Al3PSb2 [I-4m2], -1% biaxial strain in the (110) plane
functional: HSE06
computed direct band gap: 1.436 eV

Nb2PtPd [I4/mmm]
functional: r2SCAN
ρ0λ within the basal plane: 7.553 10⁻¹⁶ Ω m²
ρλ along the c-axis: 8.010 10⁻¹⁶ Ω m²

Mn2Mo [I4/mmm]
functional: PBEsol
heat of formation: 0.1 eV per atom

L12 NbZn3 [Pm-3m]
functional: N12
density of states within about 0.2 eV of the Fermi energy: 0.364 states/eV per atom
⟨vF⟩: 5.269 10⁵ m/s

Ba9TeSe2 [C2/m]
functional: PBEsol
average distance d_avg from Se to the 6 nearest atoms: 3.224 Å
average distance d_avg from Te to the 6 nearest atoms: 3.367 Å

ordered IrAsTe0.5Se0.5 [P21]
functional: TPSS
computed band gap Eg: 0.9 eV

AuLi2PSe4 [I-42m]
functional: HSE06
CBM effective mass: 0.20 m0

Ag2CuAl3 [Pm]
functional: BEEF-vdW
density of states within about 0.2 eV of the Fermi energy: 0.338 states/eV per atom

alpha-NaFeO2-type SrHfN2 [R-3m], -2% biaxial strain in the (0001) plane
functional: r2SCAN
volume per atom: 14 Å³ per atom

Sr2RuBO6 [Fm-3m]
functional: r2SCAN
remark: not the ground state
magnetic moment per atom: 0.3 μB/atom

ordered Ga0.5Al1.5AsBi [P3m1]
functional: PET-MAD-S 1.6 (machine-learned potential)
bulk modulus K: 53 GPa

HfTa2C2 [Immm]
functional: PBEsol
remark: doubtful: it relaxed to a cell whose proportions differ from the given one's by over 8%
density of states within about 0.4 eV of the Fermi energy: 0.312 states/eV per atom
ω_max(Γ) of the simulation cell: 718.5 cm⁻¹

ordered MgTe0.5S0.5 [Cm]
functional: rVV10
volume per atom: 28 Å³ per atom

La2Mn2O3Te2 [I4/mmm]
functional: MACE-MPA-0 (machine-learned potential)
remark: without LO-TO splitting
top zone-centre optical mode: 434 cm⁻¹

Ag2MgSiO4 [I-42m]
functional: PBEsol
CBM effective mass: 0.31 m0

Sc3Ir2Sn3 [P-62m]
functional: PET-OMat-S (machine-learned potential)
heat of formation: -0.8 eV per atom